[r2SCAN+rVV10 on rescaled rev-vdW-DF2 geometries] S at a subsurface interstitial site of Rh(110), 1.6 sulfur atoms per nm², in the most stable of the sites lying 2.15 to 4.3 Å under the surface (remark: the same calculation in rev-vdW-DF2 missed its lab check on pure metals; metastable, as a structure with a displaced host atom lies lower): absorption energy (S taken from gaseous H2S minus H2, negative if exothermic) = 2.14 eV, energy relative to S on the surface = 4.68 eV
[r2SCAN+rVV10 on rescaled rev-vdW-DF2 geometries] subsurface interstitial C under the Al-terminated Al3Ta(110) surface, 1.4 C atoms/nm², most stable site 2.15 to 5 Å deep (remark: the same calculation in rev-vdW-DF2 missed its lab check on pure metals): absorption energy (C taken from gaseous CH4 minus 2 H2, negative if exothermic) = 2.59 eV, energy relative to C on the surface = -0.35 eV
[r2SCAN+rVV10 on rescaled rev-vdW-DF2 geometries] Al-terminated γ-TiAl(110) with subsurface interstitial Cl, indices of the four-atom cell, 1.5 Cl atoms/nm², most stable site up to 2.15 Å deep (remark: the same calculation in rev-vdW-DF2 missed its lab check on pure metals; the slab may have a lower magnetic state; metastable, as a structure with a displaced host atom lies lower): absorption energy (Cl taken from gaseous HCl minus ½ H2, negative if exothermic) = 2.77 eV, energy relative to Cl on the surface = 4.15 eV
[RPBE on rescaled rev-vdW-DF2 geometries] P at a subsurface interstitial site of Pd(100), 1.6 × 10¹⁴ P atoms/cm², most stable position down to a depth of 2.15 Å (remark: the same calculation in rev-vdW-DF2 missed its lab check on pure metals; a host atom moved far off its site; metastable, as a structure with a displaced host atom lies lower): absorption energy (P taken from gaseous PH3 minus 3/2 H2, negative if exothermic) = -1.61 eV, energy relative to P on the surface = 0.86 eV
[BEEF-vdW on rescaled rev-vdW-DF2 geometries] interstitial S atom beneath the NbSi2(10-12) surface with Si termination, 1.0 sulfur atoms per nm², in the most stable of the sites lying 2.15 to 4.3 Å under the surface (remark: the same calculation in rev-vdW-DF2 missed its lab check on pure metals; metastable, as a structure with a displaced host atom lies over 1 eV lower): absorption energy (S taken from gaseous H2S minus H2, negative if exothermic) = 4.02 eV, energy relative to S on the surface = 6.04 eV
[rev-vdW-DF2] S at a subsurface interstitial site of Mo(100), 1.3 sulfur atoms per nm², in the most stable of the sites lying 2.15 to 4.3 Å under the surface (remark: this method missed its lab check on pure metals): absorption energy (S taken from gaseous H2S minus H2, negative if exothermic) = 3.33 eV, energy relative to S on the surface = 6.78 eV
[rev-vdW-DF2] subsurface interstitial B under the Si-terminated ZrSi2(021) surface, axes c < a < b, 1.6 B atoms/nm², most stable site up to 2.58 Å deep (remark: this method missed its lab check on pure metals; metastable, as a structure with a displaced host atom lies lower): absorption energy (B taken from gaseous BH3 minus 3/2 H2, negative if exothermic) = 0.13 eV, energy relative to B on the surface = 0.90 eV
[RPBE on rescaled rev-vdW-DF2 geometries] Ni/Si-terminated NiSi(010) with B in a subsurface interstitial position, axis convention b < a < c, θ(B) = 1.7 nm⁻², preferred site 0–2.15 Å deep (remark: the same calculation in rev-vdW-DF2 missed its lab check on pure metals; a host atom moved far off its site; metastable, as a structure with a displaced host atom lies over 1 eV lower): absorption energy (B taken from gaseous BH3 minus 3/2 H2, negative if exothermic) = 0.54 eV, energy relative to B on the surface = 0.78 eV
[rev-vdW-DF2] subsurface interstitial O under the Sc-terminated ScSi(010) surface, axes c < a < b, 1.7 O atoms/nm², most stable site 2.15 to 4.3 Å deep (remark: this method missed its lab check on pure metals; run without spin, though it may be magnetic): absorption energy (O taken from gaseous H2O minus H2, negative if exothermic) = -1.39 eV, energy relative to O on the surface = 0.10 eV
[RPBE on rescaled rev-vdW-DF2 geometries] Si-terminated hexagonal MoSi2(10-11) slab with Cl in a subsurface interstitial position, 1.4 × 10¹⁴ Cl atoms/cm², most stable position down to a depth of 2.15 Å (remark: the same calculation in rev-vdW-DF2 missed its lab check on pure metals; metastable, as a structure with a displaced host atom lies over 1 eV lower): absorption energy (Cl taken from gaseous HCl minus ½ H2, negative if exothermic) = 6.84 eV, energy relative to Cl on the surface = 7.65 eV
[rev-vdW-DF2] subsurface interstitial S under the Si/Ti-terminated TiSi(210) surface, axes b < c < a, 1.0 S atoms/nm², most stable site 2.15 to 4.3 Å deep (remark: this method missed its lab check on pure metals; metastable, as a structure with a displaced host atom lies over 1 eV lower): absorption energy (S taken from gaseous H2S minus H2, negative if exothermic) = 2.04 eV, energy relative to S on the surface = 4.10 eV
[r2SCAN+rVV10 on rescaled rev-vdW-DF2 geometries] interstitial F beneath the Ni-terminated (100) surface of δ-Ni2Si, axes b < a < c, 1.9 F atoms/nm², most stable site 2.15 to 4.3 Å deep (remark: the same calculation in rev-vdW-DF2 missed its lab check on pure metals; the clean slab may be magnetic; metastable, as a structure with a displaced host atom lies lower): absorption energy (F taken from gaseous HF minus ½ H2, negative if exothermic) = 3.54 eV